DFT results

* T2-phase Ta5GeB2, r2SCAN structure: PBEsol G/A (ballistic) across (001) 0.355 ×10¹⁵ S/m², G/A (ballistic) across (100) 0.407 ×10¹⁵ S/m², G/A (ballistic) across (110) 0.403 ×10¹⁵ S/m², G/A (ballistic) across (101) 0.396 ×10¹⁵ S/m², G/A (ballistic) across (111) 0.399 ×10¹⁵ S/m²
* B3 Ru7 (P6_3mc), r2SCAN structure: r2SCAN+SOC G/A (ballistic) across (0001) 0.535 ×10¹⁵ S/m², G/A (ballistic) across (10-10) 0.440 ×10¹⁵ S/m², G/A (ballistic) across (11-20) 0.441 ×10¹⁵ S/m², G/A (ballistic) across (10-11) 0.526 ×10¹⁵ S/m²
* Al2 Mg1 (I4_1/amd): PBEsol (remark: not checked against measurements) G/A (ballistic) across (001) 0.947 ×10¹⁵ S/m², G/A (ballistic) across (100) 1.02 ×10¹⁵ S/m², G/A (ballistic) across (110) 1.06 ×10¹⁵ S/m², G/A (ballistic) across (101) 1.02 ×10¹⁵ S/m², G/A (ballistic) across (111) 1.06 ×10¹⁵ S/m², orientation-averaged ballistic conductance per unit area 1.01 ×10¹⁵ S/m²
* hafnium lead carbide MAX phase, r2SCAN structure: r2SCAN+SOC G/A (ballistic) across (0001) 0.193 ×10¹⁵ S/m², G/A (ballistic) across (10-10) 0.632 ×10¹⁵ S/m², G/A (ballistic) across (11-20) 0.638 ×10¹⁵ S/m², G/A (ballistic) across (10-11) 0.624 ×10¹⁵ S/m²
* Al6Re (Cmcm), r2SCAN structure, axes b < a < c: r²SCAN G/A (ballistic) across (111) 0.258 ×10¹⁵ S/m²
* ZrBi2 (Pnnm), r2SCAN structure, axes c < a < b: HSE06 (remark: without dispersion, so weakly bound layers or chains may lie too far apart) G/A (ballistic) across (111) 0.0858 ×10¹⁵ S/m²
* NaTl-type LiIn, r2SCAN structure: HSE06 (remark: the lattice has imaginary phonons at 295 K in one or more functionals) G/A (ballistic) across (001) 0.163 ×10¹⁵ S/m², G/A (ballistic) across (110) 0.163 ×10¹⁵ S/m², G/A (ballistic) across (111) 0.160 ×10¹⁵ S/m²
* B4 Co2 Mo1 (Immm), r2SCAN structure, axes a < b < c: LAK G/A (ballistic) across (001) 0.390 ×10¹⁵ S/m², G/A (ballistic) across (100) 0.505 ×10¹⁵ S/m², G/A (ballistic) across (010) 0.602 ×10¹⁵ S/m², G/A (ballistic) across (110) 0.578 ×10¹⁵ S/m², G/A (ballistic) across (101) 0.502 ×10¹⁵ S/m², G/A (ballistic) across (011) 0.591 ×10¹⁵ S/m²
* Ba1 Pd1 Sn3 (I4mm), r2SCAN structure: HSE06 G/A (ballistic) across (001) 0.298 ×10¹⁵ S/m², G/A (ballistic) across (100) 0.407 ×10¹⁵ S/m², G/A (ballistic) across (110) 0.402 ×10¹⁵ S/m², G/A (ballistic) across (101) 0.401 ×10¹⁵ S/m², G/A (ballistic) across (111) 0.398 ×10¹⁵ S/m²
* B2 Ir3 Y1 (P6/mmm), r2SCAN structure: PBEsol G/A (ballistic) across (0001) 0.693 ×10¹⁵ S/m², G/A (ballistic) across (10-10) 0.340 ×10¹⁵ S/m², G/A (ballistic) across (11-20) 0.342 ×10¹⁵ S/m², G/A (ballistic) across (10-11) 0.626 ×10¹⁵ S/m²
* Ga1 Ni2 Y2 (Immm), r2SCAN structure, axes a < b < c: HSE06 G/A (ballistic) across (111) 0.519 ×10¹⁵ S/m²
* hexagonal zirconium monophosphide (P6_3/mmc), r2SCAN structure: r²SCAN G/A (ballistic) across (0001) 0.234 ×10¹⁵ S/m², G/A (ballistic) across (10-10) 0.325 ×10¹⁵ S/m², G/A (ballistic) across (11-20) 0.333 ×10¹⁵ S/m², G/A (ballistic) across (10-11) 0.321 ×10¹⁵ S/m²